First-principles data

HSE06 ΔSCF on r²SCAN+rVV10 geometries gives a Br atom (in AlBr; bonded to Al) of the adsorbed product of the step O-H* + O-AlBr2* → (O)2AlBr* + HBr (earlier: AlBr3 monomer binds at O-H and loses Br as HBr) on amorphous SiO2 with 4.1 OH per nm² (coverage 0.69 per nm²) (remark: not checked against measurements; one small patch, and a learned potential made the glass; the surface is metastable, as it has a lower form; the product may have lower forms) a chemical shift ΔE_b of the bromine 3d5/2 binding energy relative to bromine bonded to aluminum in AlBr3 vapour of -1.30 eV.